Simulation summary

[a dielectric-dependent hybrid + spin-orbit coupling] NaSbO3–BiGaO3 heterointerface on a (001) NdGaO3 substrate (remark: this method failed a lab check: barrier for electrons): band offset CBM(second layer) − CBM(first layer) = 1.54 eV
[HSE06 + spin-orbit coupling] InxAl1−xAs (x = 0.375)–InxGa1−xSb (x = 0.1875) heterointerface on a (110) In0.75Al0.25As substrate: band offset CBM(second layer) − CBM(first layer) = 0.207 eV, band offset VBM(first layer) − VBM(second layer) = -1.07 eV, theoretical Eg(first layer) = 1.25 eV, theoretical Eg(second layer) = 0.382 eV
[HSE06 + spin-orbit coupling] Si–Si1−xGex (x = 0.03125) heterointerface on a (001) Si0.75Ge0.25 substrate: band offset CBM(second layer) − CBM(first layer) = 0.0215 eV, band offset VBM(first layer) − VBM(second layer) = -0.0123 eV, theoretical Eg(first layer) = 0.961 eV, theoretical Eg(second layer) = 0.970 eV
[HSE06 + spin-orbit coupling] Ge/Si on Si0.1875Ge0.8125(001): band offset CBM(second layer) − CBM(first layer) = -0.740 eV, band offset VBM(first layer) − VBM(second layer) = 0.619 eV, theoretical Eg(first layer) = 0.710 eV, theoretical Eg(second layer) = 0.589 eV [experiment: the interface of Ge with Si: conduction band offset = 0.15 eV (in size, n-n heterojunction, mostly alloyed junctions, I-V and C-V); the interface of Si with Ge: valence band offset = 0.81 eV (Ge's edge is the higher, (001) face, pseudomorphic, Ge strained to cubic Si, in situ XPS)]
[HSE06 + spin-orbit coupling] GaSb–InxAl1−xAs (x = 0.8125) heterointerface on a (001) In0.125Al0.875Sb substrate: band offset CBM(second layer) − CBM(first layer) = -0.567 eV, band offset VBM(first layer) − VBM(second layer) = 0.554 eV, theoretical Eg(first layer) = 0.369 eV, theoretical Eg(second layer) = 0.356 eV
[HSE06 + spin-orbit coupling] InxGa1−xN (x = 0.125)–AlxGa1−xN (x = 0.25) heterointerface on a (10−10) GaN substrate: band offset CBM(second layer) − CBM(first layer) = 0.544 eV, theoretical Eg(first layer) = 2.77 eV, theoretical Eg(second layer) = 3.62 eV
[HSE06 + spin-orbit coupling] Si–Si1−xGex (x = 0.90625) heterointerface on a (001) Si substrate: band offset CBM(second layer) − CBM(first layer) = 0.343 eV, band offset VBM(first layer) − VBM(second layer) = -0.953 eV, theoretical Eg(first layer) = 1.12 eV, theoretical Eg(second layer) = 0.513 eV
[HSE06 + spin-orbit coupling] In0.125Ga0.875As0.25Sb0.75–In0.0625Al0.6875Ga0.25As0.1875Sb0.8125 heterointerface on a (001) InAs substrate: band offset CBM(second layer) − CBM(first layer) = 0.766 eV, band offset VBM(first layer) − VBM(second layer) = 0.326 eV, theoretical Eg(first layer) = 0.344 eV, theoretical Eg(second layer) = 1.44 eV
[HSE06 + spin-orbit coupling] ZnxCd1−xSe (x = 0.25)–Zn0.3125Cd0.1875Mg0.5Se heterointerface on a (001) Zn0.25Cd0.75Se substrate: band offset CBM(second layer) − CBM(first layer) = 0.669 eV, band offset VBM(first layer) − VBM(second layer) = 0.312 eV, theoretical Eg(first layer) = 1.54 eV, theoretical Eg(second layer) = 2.52 eV
[HSE06 + spin-orbit coupling] ZnxMg1−xSe (x = 0.9375)–ZnxCd1−xS (x = 0.4375) heterointerface on a (001) GaAs substrate: band offset CBM(second layer) − CBM(first layer) = -0.455 eV, band offset VBM(first layer) − VBM(second layer) = 0.594 eV, theoretical Eg(first layer) = 2.37 eV, theoretical Eg(second layer) = 2.51 eV
[HSE06 + spin-orbit coupling] InxGa1−xAs (x = 0.75)–In0.125Al0.875As0.5Sb0.5 heterointerface on a (001) In0.75Al0.25As substrate: band offset CBM(second layer) − CBM(first layer) = 1.15 eV, band offset VBM(first layer) − VBM(second layer) = -0.00347 eV, theoretical Eg(first layer) = 0.415 eV, theoretical Eg(second layer) = 1.56 eV
[HSE06 + spin-orbit coupling] In0.5625Ga0.4375As0.0625Sb0.9375–In0.25Al0.75As0.5Sb0.5 heterointerface on a (001) In0.125Al0.875Sb substrate: band offset CBM(second layer) − CBM(first layer) = 0.478 eV, band offset VBM(first layer) − VBM(second layer) = 0.530 eV, theoretical Eg(first layer) = 0.190 eV, theoretical Eg(second layer) = 1.20 eV